Computed values

crystal & case & method & remark & log10 of net reaction events per site per second at 150 °C, disregarding competing reactions & log10 of net reaction events per site per second at 250 °C, disregarding competing reactions & log10 of net reaction events per site per second at 350 °C, disregarding competing reactions \\
\hline
surface-hydroxylated ($\bar{1}$11)-oriented monoclinic HfO$_{2}$ carrying 2.3 terminally bound and 2.3 bridged OH per nm² & reaction O-[C3H9Si]* + Ru(EtCp)2 → O-Ru(EtCp)* + [C3H9Si]EtCp (Ru(EtCp)2 = bis(ethylcyclopentadienyl)ruthenium) at a full inhibitor layer of (dimethylamino)trimethylsilane (bound by SiMe3(NMe2) + H* → SiC3H9* + C2H7N; 3.1 per nm²), less one molecule per cell,, 1.31 nm² cell, gas at 10 Pa & transition-state theory on rev-vdW-DF2//r2SCAN+rVV10 & not checked against measurements; from a constrained structure, not a true saddle; the final products' energy is unknown; the reference layer relaxed to a lower form; with estimated vibrations & -47.8 & -38.9 & -32.9 \\